Zn₅Sc₆Si in Cmmm, no. 65, neutral scandium-site vacancy (8-fold site), supercell of 36 atoms
functional: GGA-PBEsol
density of states within about 0.4 eV of the Fermi energy: 0.772 states/eV per atom

Ga₅InSc₆ in Immm, no. 71, neutral scandium-site vacancy (next to 6 Ga, 2 In and 6 Sc), supercell of 24 atoms
functional: GGA-PBEsol
density of states within about 0.4 eV of the Fermi energy: 0.629 states/eV per atom

VWO₄ in I4₁md, no. 109, substitutional nitrogen impurity at the oxygen site (next to 2 V and 1 W), N doping level: 12.5%
functional: r²SCAN
density of states within about 0.4 eV of the Fermi energy: 0.320 states/eV per atom

hexagonal Sb2Te in P-3m1, Mn substituting for Sb (site 3 of 3), 1 in 24
functional: GGA-PBEsol
density of states within about 0.4 eV of the Fermi energy: 0.245 states/eV per atom
spin polarisation near the Fermi level: 15.23 %
net magnetic moment of the simulation cell (spin only): 4.356 μB
max. atomic spin moment ms: 4.503 μB

MoTa₆ in R-3m, no. 166, substitutional zirconium impurity at the tantalum site (next to 3 Mo and 11 Ta), sublattice concentration 1/24
functional: r²SCAN
density of states within about 0.4 eV of the Fermi energy: 1.145 states/eV per atom

NiTi₅Sb₃ in P6₃/mcm, no. 193, substitutional magnesium impurity at the titanium site (8-fold site), sublattice concentration 1/20
functional: GGA-PBEsol
density of states within about 0.4 eV of the Fermi energy: 0.767 states/eV per atom

CrB-type niobium monoboride in Cmcm, no. 63, substitutional sulfur impurity at the boron site, sublattice concentration 1/14
functional: r2SCAN+rVV10
density of states within about 0.4 eV of the Fermi energy: 0.302 states/eV per atom

AlHf₃N in Cmcm, no. 63
functional: r²SCAN
density of states within about 0.4 eV of the Fermi energy: 0.463 states/eV per atom

Nb₂TaTiN₄ in P4mm, no. 99, neutral antisite niobium on the titanium sublattice, supercell of 32 atoms
functional: optB88-vdW
density of states within about 0.4 eV of the Fermi energy: 0.446 states/eV per atom

Pt₅Zr₃ in P4/mmm, no. 123, substitutional sodium impurity at the zirconium site (14-fold site), sublattice concentration 1/12
functional: GGA-PBEsol
density of states within about 0.4 eV of the Fermi energy: 0.515 states/eV per atom

Ga₃CuAu₄La₂ in P-4m2, no. 115
functional: HSE
density of states within about 0.4 eV of the Fermi energy: 0.435 states/eV per atom

TiNb₂HfO₈ in Cmm2, no. 35, substitutional palladium impurity at the titanium site, sublattice concentration 1/4
functional: GGA-PBEsol
density of states within about 0.4 eV of the Fermi energy: 0.410 states/eV per atom
net magnetic moment of the simulation cell (spin only): 0.000 μB
max. atomic spin moment ms: 0.000 μB

Ca2Pt3Zn in R-3m, neutral H interstitial, 24-atom cell
functional: HSE
density of states within about 0.4 eV of the Fermi energy: 0.256 states/eV per atom

NiCr₂B₂ in Immm, no. 71, substitutional platinum impurity at the nickel site, sublattice concentration 1/7
functional: GGA-PBEsol
density of states within about 0.4 eV of the Fermi energy: 0.662 states/eV per atom

AgMg₂GeTe₄ in I-42m, no. 121, substitutional gallium impurity at the germanium site, sublattice concentration 1/5
functional: r2SCAN+SOC
density of states within about 0.4 eV of the Fermi energy: 0.249 states/eV per atom

AgAuRhY in Pmmm, no. 47, neutral rhodium-site vacancy, supercell of 32 atoms
functional: HSE
density of states within about 0.4 eV of the Fermi energy: 0.270 states/eV per atom